formula	symmetry	system	theory	result
Na11Au9	R-3m	-	DFT-r2SCAN	energy of formation -0.3 eV/atom
SrCa2Zr2O7	Cmc21	-	DFT-r2SCAN	volume 14 Å³/atom
Al$_2$NiSiY	Cmmm	-	DFT-r2SCAN	energy of formation -0.6 eV/atom
Cs$_2$H$_4$Mg	Pnma	-	DFT-HSE06	theoretical least direct gap 4.88 eV
Ruddlesden–Popper K$_2$O$_7$SrTa$_2$	-	-	DFT-r2SCAN	net moment 0.0 μB/atom
B$_2$GaKO$_5$	C2	-	DFT-HSE06	volume 14 Å³/atom
Mn3Se2S	Cmcm	-	DFT-r2SCAN	energy of formation -1.0 eV/atom
Rb2O2	Immm	gap: G0W0, wavelength: 589, thickness: 500	an independent-particle absorption spectrum (r2SCAN+rVV10, shifted to G0W0's gap)	theoretical height of the onset of absorption above the band gap 0.44 eV; spread of the onset of absorption between polarisations 0.54 eV; absorption coefficient at 589 nm 0.00 per μm; limiting solar efficiency of a film 500 nm thick 0.0 %; refractive index at 589 nm 1.59; birefringence at 589 nm 0.117
AuIS$_2$	C2/m	-	r2SCAN+D4	net moment 0.0 μB/atom
CoFeH$_6$Y	R3m	-	DFT-r2SCAN	energy of formation -0.2 eV/atom
Ba$_4$Cu$_3$O$_{12}$Te	C2/m	-	DFT-r2SCAN	volume 13 Å³/atom
AgBaLaS$_3$	Cmcm	-	DFT-HSE06	theoretical band gap 2.7 eV
BLiO$_3$Zn	P$\bar{1}$	-	DFT-r2SCAN	theoretical band gap 4.4 eV
GeHfS$_3$	Pnma	-	r2SCAN+rVV10	density 5.02 g/cm³; energy above competing phases 5 meV/atom; cohesive energy 5.19 eV/atom
F$_4$Ir	Fdd2	-	DFT-PBE	energy of formation -1.4 eV/atom
HfO$_8$W$_2$	C2/m	-	DFT-HSE06	volume 17 Å³/atom